r2SCAN+rVV10 gives monoclinic Ba6BiP3 (space group P21/m) an electron density of states mass of 0.75 m_e, an effective density of conduction states at 300 K of 1.6e+19 per cm³, a distance to the next conduction band of 0.07 eV, a hole mass of 0.53 m_e, a hole density of states mass of 0.97 m_e and an effective density of valence states at 300 K of 2.4e+19 per cm³.
r2SCAN predicts that monoclinic NaAgCO3 (space group C2/c) has an electron density of states mass of 1.8 m_e, an effective density of conduction states at 300 K of 6e+19 per cm³, a distance to the next conduction band of 0.61 eV, a hole mass of 2.0 m_e, a hole density of states mass of 3.3 m_e and an effective density of valence states at 300 K of 1.5e+20 per cm³.
r2SCAN gives trigonal NaTlSO4 (space group P31c) an electron density of states mass of 1.8 m_e, an effective density of conduction states at 300 K of 6e+19 per cm³, a distance to the next conduction band of 0.55 eV, a hole mass of 4.0 m_e, a hole density of states mass of 7.8 m_e and an effective density of valence states at 300 K of 5.4e+20 per cm³.
r2SCAN+rVV10 predicts that CsSrPuCl6 (space group P-31c) has an electron density of states mass of 17 m_e, an effective density of conduction states at 300 K of 1.7e+21 per cm³, a distance to the next conduction band of its spin of 0.00 eV, a distance to the conduction bottom of the other spin of 1.65 eV, a hole density of states mass of 23 m_e and an effective density of valence states at 300 K of 2.8e+21 per cm³.
r2SCAN+U gives monoclinic In2VF6 (space group P21/c) an electron density of states mass of 3.8 m_e, an effective density of conduction states at 300 K of 1.9e+20 per cm³, a distance to the next conduction band of its spin of 0.02 eV, a hole mass of 1.3 m_e, a hole density of states mass of 3.3 m_e and an effective density of valence states at 300 K of 1.5e+20 per cm³.
r2SCAN gives orthorhombic Na2LiAuSe2 (space group Ibam) an electron density of states mass of 0.77 m_e, an effective density of conduction states at 300 K of 1.7e+19 per cm³, a distance to the next conduction band of 0.22 eV, a hole mass of 1.7 m_e, a hole density of states mass of 3.6 m_e and an effective density of valence states at 300 K of 1.7e+20 per cm³.
r2SCAN predicts that trigonal AcCrPuO6 (space group P-31c) has an electron density of states mass of 24 m_e, an effective density of conduction states at 300 K of 2.9e+21 per cm³, a distance to the next conduction band of its spin of 0.00 eV, a distance to the conduction bottom of the other spin of 0.85 eV, a hole mass of 6.7 m_e and a hole density of states mass of 5.6 m_e.
r2SCAN gives Ag2BiO3 (space group Pnn2) an electron density of states mass of 3.8 m_e, an effective density of conduction states at 300 K of 1.8e+20 per cm³, a distance to the next conduction band of 0.00 eV, a hole mass of 1.3 m_e, a hole density of states mass of 1.3 m_e and an effective density of valence states at 300 K of 3.9e+19 per cm³.